DFT results

| Crystal | Case | Functional | Remark | Result |
|---|---|---|---|---|
| solid Mn(C10H27Si3)(C9H21Si2) (C10H27Si3 has SMILES C[Si](C)(C)[C-]([Si](C)(C)C)[Si](C)(C)C, C9H21Si2 has SMILES C[Si](C)(C)C=C[CH-][Si](C)(C)C) | molecular crystal, space group P-1, 2 formula units per primitive cell | rev-vdW-DF2 | this method missed its lab check on differences between like compounds; this functional's sublimation energies depend on the pseudopotentials | sublimation energy excluding zero-point and thermal contributions 140.5 kJ mol⁻¹; enthalpy of sublimation at 298 K 137.4 kJ mol⁻¹; crystal dissociation energy into unrelaxed monomers 143.9 kJ mol⁻¹; energy change on relaxing an isolated molecule from its crystal geometry -3.5 kJ mol⁻¹ |
| the sublimation 1/2 Al2(C6H14NO)2(tBu)4(s) → AlC14H32NO(g) (C6H14NO has SMILES CC(C)(C)NCC[O-]) | molecular crystal, space group P21/c, 2 formula units per primitive cell, hypothetical packing copied from the Ga analogue | r²SCAN+rVV10//rev-vdW-DF2 | the same calculation in rev-vdW-DF2 missed its lab check on differences between like compounds | sublimation energy excluding zero-point and thermal contributions 119.2 kJ mol⁻¹; ΔH_sub(298 K) estimated as ΔE_static − 2RT 114.3 kJ mol⁻¹ |
| the sublimation Na3(C7H18NSi)3(s) → Na3(C7H18NSi)3(g) (C7H18NSi has SMILES CC(C)(C)[N-][Si](C)(C)C) | molecular crystal, space group P-1, 2 formula units per primitive cell, an ordered model of a disordered crystal | PBE0-D4//rev-vdW-DF2 | the same calculation in rev-vdW-DF2 missed its lab check on differences between like compounds | sublimation energy excluding zero-point and thermal contributions 144.5 kJ mol⁻¹; ΔH_sub(298 K) estimated as ΔE_static − 2RT 139.5 kJ mol⁻¹; D4 dispersion contribution to the static sublimation energy 149.7 kJ mol⁻¹ |
| solid Re(Et)O3 | molecular crystal, space group P21/c, 4 formula units per primitive cell | r²SCAN+rVV10//rev-vdW-DF2 | the same calculation in rev-vdW-DF2 missed its lab check on differences between like compounds | sublimation energy excluding zero-point and thermal contributions 81.3 kJ mol⁻¹; enthalpy of sublimation at 298 K 77.0 kJ mol⁻¹ |
| the sublimation HgI2(s) → HgI2(g) | layered structure, space group P42/nmc, 8 formula units per primitive cell | r²SCAN-D4//rev-vdW-DF2 | the same calculation in rev-vdW-DF2 missed its lab check on differences between like compounds | sublimation energy excluding zero-point and thermal contributions 78.3 kJ mol⁻¹; enthalpy of sublimation at 298 K 74.7 kJ mol⁻¹; D4 dispersion contribution to the static sublimation energy 30.5 kJ mol⁻¹ |
| solid Sn(C12H20P)2 (C12H20P has SMILES CC(C)(C)c1ccc(C(C)(C)C)[p-]1) | molecular crystal, space group P21/c, 8 formula units per primitive cell, an ordered model of a disordered crystal | rev-vdW-DF2 | this method missed its lab check on differences between like compounds; this functional's sublimation energies depend on the pseudopotentials | sublimation energy excluding zero-point and thermal contributions 142.2 kJ mol⁻¹; ΔH_sub(298 K) estimated as ΔE_static − 2RT 137.2 kJ mol⁻¹; crystal dissociation energy into unrelaxed monomers 150.1 kJ mol⁻¹; energy change on relaxing an isolated molecule from its crystal geometry -7.9 kJ mol⁻¹ |
| solid Cu(C5H2F7N2)2 (C5H2F7N2 has SMILES N=C(C(F)=C([NH-])C(F)(F)F)C(F)(F)F) | molecular crystal, space group P42/n, 4 formula units per primitive cell | PBE0-D4//rev-vdW-DF2 | the same calculation in rev-vdW-DF2 missed its lab check on differences between like compounds | sublimation energy excluding zero-point and thermal contributions 107.6 kJ mol⁻¹; enthalpy of sublimation at 298 K 103.0 kJ mol⁻¹; D4 dispersion contribution to the static sublimation energy 113.9 kJ mol⁻¹ |
| solid C6H18Cl2NSbSi2 (SMILES C[Si](C)(C)[N]([Sb]([Cl])[Cl])[Si](C)(C)C) | molecular crystal, space group P32, 9 formula units per primitive cell | rev-vdW-DF2 | this method missed its lab check on differences between like compounds; this functional's sublimation energies depend on the pseudopotentials | sublimation energy excluding zero-point and thermal contributions 106.7 kJ mol⁻¹; ΔH_sub(298 K) estimated as ΔE_static − 2RT 101.7 kJ mol⁻¹; crystal dissociation energy into unrelaxed monomers 111.5 kJ mol⁻¹; energy change on relaxing an isolated molecule from its crystal geometry -4.8 kJ mol⁻¹ |
| solid Hf(C9H19O4Si2)2(OSiMe3)2 (C9H19O4Si2 has SMILES C[Si](C)(C)OC(=O)C=C([O-])O[Si](C)(C)C) | molecular crystal, space group C2/c, 2 formula units per primitive cell, hypothetical packing copied from the Zr analogue | rev-vdW-DF2 | this method missed its lab check on differences between like compounds; this functional's sublimation energies depend on the pseudopotentials | sublimation energy excluding zero-point and thermal contributions 167.7 kJ mol⁻¹; enthalpy of sublimation at 298 K 163.3 kJ mol⁻¹; crystal dissociation energy into unrelaxed monomers 180.7 kJ mol⁻¹; energy change on relaxing an isolated molecule from its crystal geometry -13.0 kJ mol⁻¹ |
| solid Nd(iPr-guan)3 | molecular crystal, space group C2/c, 4 formula units per primitive cell | r²SCAN-D4//rev-vdW-DF2 | the same calculation in rev-vdW-DF2 missed its lab check on differences between like compounds | sublimation energy excluding zero-point and thermal contributions 133.1 kJ mol⁻¹; ΔH_sub(298 K) estimated as ΔE_static − 2RT 128.1 kJ mol⁻¹; D4 dispersion contribution to the static sublimation energy 102.1 kJ mol⁻¹ |
| solid Mg(C12H27N2Si)2 (C12H27N2Si has SMILES CC(C)(C)[N-][Si](C)(C)CN1CCCCC1) | molecular crystal, space group P21/c, 4 formula units per primitive cell | r²SCAN+rVV10//rev-vdW-DF2 | the same calculation in rev-vdW-DF2 missed its lab check on differences between like compounds | sublimation energy excluding zero-point and thermal contributions 158.6 kJ mol⁻¹; ΔH_sub(298 K) estimated as ΔE_static − 2RT 153.7 kJ mol⁻¹ |
| solid Mn(C17H23)2 (C17H23 has SMILES CC(C)(C)c1c[c-](C(C)(C)C)c2ccccc12) | molecular crystal, space group P21/c, 4 formula units per primitive cell | rev-vdW-DF2 | this method missed its lab check on differences between like compounds; this functional's sublimation energies depend on the pseudopotentials | sublimation energy excluding zero-point and thermal contributions 160.6 kJ mol⁻¹; ΔH_sub(298 K) estimated as ΔE_static − 2RT 155.6 kJ mol⁻¹; crystal dissociation energy into unrelaxed monomers 165.7 kJ mol⁻¹; energy change on relaxing an isolated molecule from its crystal geometry -5.1 kJ mol⁻¹ |
| solid Nb(C9H18N)4 (C9H18N has SMILES CC(C)(C)C(=[N-])C(C)(C)C) | molecular crystal, space group Pnna, 4 formula units per primitive cell | r²SCAN-D4//rev-vdW-DF2 | the same calculation in rev-vdW-DF2 missed its lab check on differences between like compounds | sublimation energy excluding zero-point and thermal contributions 149.3 kJ mol⁻¹; ΔH_sub(298 K) estimated as ΔE_static − 2RT 144.4 kJ mol⁻¹; D4 dispersion contribution to the static sublimation energy 113.4 kJ mol⁻¹ |
| the sublimation Mn2(C8H20O4Sb)4(s) → Mn2(C8H20O4Sb)4(g) | molecular crystal, space group P-1, 1 formula unit per primitive cell | PBE0-D4//rev-vdW-DF2 | the same calculation in rev-vdW-DF2 missed its lab check on differences between like compounds | sublimation energy excluding zero-point and thermal contributions 220.2 kJ mol⁻¹; ΔH_sub(298 K) estimated as ΔE_static − 2RT 215.2 kJ mol⁻¹; D4 dispersion contribution to the static sublimation energy 250.6 kJ mol⁻¹ |
| solid La(C13H28N3)(C5H5)2 (C13H28N3 has SMILES CC(C)N=C([N-]C(C)C)N(C(C)C)C(C)C) | molecular crystal, space group P21/c, 4 formula units per primitive cell, hypothetical packing copied from the Y analogue | PBE0-D4//rev-vdW-DF2 | the same calculation in rev-vdW-DF2 missed its lab check on differences between like compounds | sublimation energy excluding zero-point and thermal contributions 121.1 kJ mol⁻¹; ΔH_sub(298 K) estimated as ΔE_static − 2RT 116.1 kJ mol⁻¹; D4 dispersion contribution to the static sublimation energy 137.8 kJ mol⁻¹ |
| sublimation 1/2 La2(C2H12B2N)6(s) → LaB6C6H36N3(g) (C2H12B2N has SMILES [BH3-][N+]([BH3-])(C)C) | molecular crystal, space group Pna21, 4 formula units per primitive cell, hypothetical packing copied from the Y analogue | r²SCAN-D4//rev-vdW-DF2 | the same calculation in rev-vdW-DF2 missed its lab check on differences between like compounds | sublimation energy excluding zero-point and thermal contributions 110.7 kJ mol⁻¹; ΔH_sub(298 K) estimated as ΔE_static − 2RT 105.8 kJ mol⁻¹ |
| solid Ni(thd)2(phen) | molecular crystal, space group P-1, 2 formula units per primitive cell, an ordered model of a disordered crystal | r²SCAN+rVV10//rev-vdW-DF2 | the same calculation in rev-vdW-DF2 missed its lab check on differences between like compounds | sublimation energy excluding zero-point and thermal contributions 192.3 kJ mol⁻¹; ΔH_sub(298 K) estimated as ΔE_static − 2RT 187.3 kJ mol⁻¹ |
| solid Fe(C20H28) (C20H28 has SMILES CC(C)(C)C([c-]1cccc1)C([c-]1cccc1)C(C)(C)C) | molecular crystal, space group C2, 3 formula units per primitive cell, an ordered model of a disordered crystal | rev-vdW-DF2 | this method missed its lab check on differences between like compounds; this functional's sublimation energies depend on the pseudopotentials | sublimation energy excluding zero-point and thermal contributions 113.6 kJ mol⁻¹; ΔH_sub(298 K) estimated as ΔE_static − 2RT 108.7 kJ mol⁻¹; crystal dissociation energy into unrelaxed monomers 115.2 kJ mol⁻¹; energy change on relaxing an isolated molecule from its crystal geometry -1.5 kJ mol⁻¹ |
| sublimation 1/2 La2(OtBu)2(C5H5)4(s) → LaC14H19O(g) | molecular crystal, space group P21/c, 2 formula units per primitive cell, hypothetical packing copied from the Er analogue | rev-vdW-DF2 | this method missed its lab check on differences between like compounds; this functional's sublimation energies depend on the pseudopotentials | sublimation energy excluding zero-point and thermal contributions 184.8 kJ mol⁻¹; enthalpy of sublimation at 298 K 177.2 kJ mol⁻¹ |
| solid Cu3(C9H24N3Si2)2(hmds) (C9H24N3Si2 has SMILES CN(C)C(=N[Si](C)(C)C)[N-][Si](C)(C)C) | molecular crystal, space group C2/c, 2 formula units per primitive cell | r²SCAN-D4//rev-vdW-DF2 | the same calculation in rev-vdW-DF2 missed its lab check on differences between like compounds | sublimation energy excluding zero-point and thermal contributions 154.0 kJ mol⁻¹; enthalpy of sublimation at 298 K 152.1 kJ mol⁻¹; D4 dispersion contribution to the static sublimation energy 118.5 kJ mol⁻¹ |
| sublimation 1/2 Y2(C2H12B2N)6(s) → YB6C6H36N3(g) (C2H12B2N has SMILES [BH3-][N+]([BH3-])(C)C) | molecular crystal, space group Pna21, 4 formula units per primitive cell | PBE0-D4//rev-vdW-DF2 | the same calculation in rev-vdW-DF2 missed its lab check on differences between like compounds | sublimation energy excluding zero-point and thermal contributions 101.1 kJ mol⁻¹; ΔH_sub(298 K) estimated as ΔE_static − 2RT 96.2 kJ mol⁻¹ |
| solid C4ClF10Sb (SMILES FC(F)(F)[C](F)(F)[Sb]([Cl])[C](F)(F)C(F)(F)F) | molecular crystal, space group P21/c, 4 formula units per primitive cell | r²SCAN+rVV10//rev-vdW-DF2 | the same calculation in rev-vdW-DF2 missed its lab check on differences between like compounds; the crystal's bond lengths may be wrong, to judge by measurements | sublimation energy excluding zero-point and thermal contributions 90.0 kJ mol⁻¹; enthalpy of sublimation at 298 K 85.4 kJ mol⁻¹ |
| solid Fe(C17H31Si)2 (C17H31Si has SMILES CC(C)[Si]([C-]1C=CC(C)(C)C=C1)(C(C)C)C(C)C) | molecular crystal, space group P-1, 2 formula units per primitive cell | r²SCAN-D4//rev-vdW-DF2 | the same calculation in rev-vdW-DF2 missed its lab check on differences between like compounds | sublimation energy excluding zero-point and thermal contributions 145.9 kJ mol⁻¹; ΔH_sub(298 K) estimated as ΔE_static − 2RT 141.0 kJ mol⁻¹; D4 dispersion contribution to the static sublimation energy 111.1 kJ mol⁻¹ |
| solid Ca(C13H25N2)2 (C13H25N2 has SMILES CC(=CC(C)=NC(C)(C)C)[N-]C(C)(C)C) | molecular crystal, space group P21/c, 4 formula units per primitive cell, hypothetical packing copied from the Sr analogue | r²SCAN+rVV10//rev-vdW-DF2 | the same calculation in rev-vdW-DF2 missed its lab check on differences between like compounds | sublimation energy excluding zero-point and thermal contributions 151.5 kJ mol⁻¹; ΔH_sub(298 K) estimated as ΔE_static − 2RT 146.6 kJ mol⁻¹ |
| the sublimation 1/4 Na4(C8H6F6NO)4(s) → NaC8F6H6NO(g) (C8H6F6NO has SMILES C=CCN=C(C=C([O-])C(F)(F)F)C(F)(F)F) | molecular crystal, space group P21/c, 4 formula units per primitive cell, an ordered model of a disordered crystal | r²SCAN+rVV10//rev-vdW-DF2 | the same calculation in rev-vdW-DF2 missed its lab check on differences between like compounds | sublimation energy excluding zero-point and thermal contributions 178.4 kJ mol⁻¹; ΔH_sub(298 K) estimated as ΔE_static − 2RT 173.4 kJ mol⁻¹ |
| solid Ru(C3H9O3P)4H2 (C3H9O3P has SMILES COP(OC)OC) | molecular crystal, space group P-1, 6 formula units per primitive cell | PBE0-D4//rev-vdW-DF2 | the same calculation in rev-vdW-DF2 missed its lab check on differences between like compounds | sublimation energy excluding zero-point and thermal contributions 133.3 kJ mol⁻¹; ΔH_sub(298 K) estimated as ΔE_static − 2RT 128.3 kJ mol⁻¹; D4 dispersion contribution to the static sublimation energy 152.2 kJ mol⁻¹ |
| solid In(C8H18PS2)3 (C8H18PS2 has SMILES CC(C)CP(=S)([S-])CC(C)C) | molecular crystal, space group R-3, 2 formula units per primitive cell | PBE0-D4//rev-vdW-DF2 | the same calculation in rev-vdW-DF2 missed its lab check on differences between like compounds | sublimation energy excluding zero-point and thermal contributions 178.7 kJ mol⁻¹; enthalpy of sublimation at 298 K 175.9 kJ mol⁻¹; D4 dispersion contribution to the static sublimation energy 193.2 kJ mol⁻¹ |
| solid Ti(C15H27N2)(C7H7) (C15H27N2 has SMILES CC(C)(C)c1nc(C(C)(C)C)c(C(C)(C)C)[n-]1, C7H7 has SMILES C1=CC=C[CH-]C=C1) | molecular crystal, space group P21/c, 4 formula units per primitive cell, hypothetical packing copied from the Zr analogue | PBE0-D4//rev-vdW-DF2 | the same calculation in rev-vdW-DF2 missed its lab check on differences between like compounds | sublimation energy excluding zero-point and thermal contributions 102.9 kJ mol⁻¹; ΔH_sub(298 K) estimated as ΔE_static − 2RT 97.9 kJ mol⁻¹; D4 dispersion contribution to the static sublimation energy 119.0 kJ mol⁻¹ |
| sublimation Ga2(CH2SiMe3)4(dmae)2(s) → Ga2(CH2SiMe3)4(dmae)2(g) (CH2SiMe3 has SMILES C[Si](C)(C)[CH2-]) | molecular crystal, space group C2/c, 2 formula units per primitive cell, hypothetical packing copied from the In analogue | PBE0-D4//rev-vdW-DF2 | the same calculation in rev-vdW-DF2 missed its lab check on differences between like compounds | sublimation energy excluding zero-point and thermal contributions 145.8 kJ mol⁻¹; ΔH_sub(298 K) estimated as ΔE_static − 2RT 140.8 kJ mol⁻¹; D4 dispersion contribution to the static sublimation energy 172.6 kJ mol⁻¹ |
| solid Fe(C11H19Si)2 (C11H19Si has SMILES CC1(C)C=C[C-]([Si](C)(C)C)C=C1) | molecular crystal, space group P21/c, 8 formula units per primitive cell | r²SCAN+rVV10//rev-vdW-DF2 | the same calculation in rev-vdW-DF2 missed its lab check on differences between like compounds | sublimation energy excluding zero-point and thermal contributions 127.8 kJ mol⁻¹; ΔH_sub(298 K) estimated as ΔE_static − 2RT 122.9 kJ mol⁻¹ |
| solid Cr(C14H24N)2 (C14H24N has SMILES Cc1c(C(C)(C)C)[n-]c(C(C)(C)C)c1C) | molecular crystal, space group P21/c, 4 formula units per primitive cell | r²SCAN+rVV10//rev-vdW-DF2 | the same calculation in rev-vdW-DF2 missed its lab check on differences between like compounds | sublimation energy excluding zero-point and thermal contributions 135.7 kJ mol⁻¹; ΔH_sub(298 K) estimated as ΔE_static − 2RT 130.8 kJ mol⁻¹ |
| solid Cd(C12H28NP2Te2)2 (C12H28NP2Te2 has SMILES CC(C)P(=[Te])(N=P([Te-])(C(C)C)C(C)C)C(C)C) | molecular crystal, space group P-1, 4 formula units per primitive cell | PBE0-D4//rev-vdW-DF2 | the same calculation in rev-vdW-DF2 missed its lab check on differences between like compounds | sublimation energy excluding zero-point and thermal contributions 194.6 kJ mol⁻¹; ΔH_sub(298 K) estimated as ΔE_static − 2RT 189.6 kJ mol⁻¹; D4 dispersion contribution to the static sublimation energy 206.4 kJ mol⁻¹ |